Simulation summary

Calculations on the asymmetric 52.2° grain boundary (5 -11 3)/(-5 -9 7) (Σ31) in CsCl-type RhAl with RPBE (remark: not checked against measurements; may depend on the cell's size) yield a GB energy of 1.44 J/m². Calculations on the reaction Si-H* + Ir(acac)3 → Si-Ir(acac)2* + Hacac (ligand exchange on a hydrogen-ended surface) on Si(100)-(2×1), with one H on each dimer atom (1.18 nm² cell) with r²SCAN+rVV10 (remark: a structure isn't fully relaxed) yield a zero-point vibrational energy (ZPVE) correction to the adsorption energy of the reactant before it reacts of 0.00 eV and a ZPE contribution to the overall reaction energy, with reactants and products both at infinite separation of 0.05 eV. Calculations on an m-ZrO2 (110) slab in vacuum (P21/c, 8 cation layers) (with 3 adsorbed H2O per face in a 39 Å² surface unit cell) with one-shot HSE06 on r²SCAN+rVV10 orbitals and geometries (remark: not checked against measurements; sensitive to the arrangement of H) yield an ionisation energy minus that of the adsorbate-free film (taken from the bulk valence band edge, mean of both sides) of 0.15 eV. With optB88-vdW//r²SCAN+rVV10, we obtain for the reaction Ru(tmm)(CO)3 → Ru(tmm)(CO)2* + CO* (and then CO leaves to the gas; Ru(tmm)(CO)3 = tricarbonyl(trimethylenemethane)ruthenium) on disordered RuO2/Ru(0001) with 3.8 OH nm⁻², a stand-in for ruthenium's native oxide (supercell area of 1.57 nm²) (remark: not checked against measurements; its electronic state is in doubt; one patch of a glass that a learned potential made) an energy change from isolated reactants to adsorbed products, surface annealed of -0.58 eV, an energy of the separated products relative to the separated reactants, with surface annealing of 0.68 eV and a byproduct desorption energy, E_des of 1.26 eV.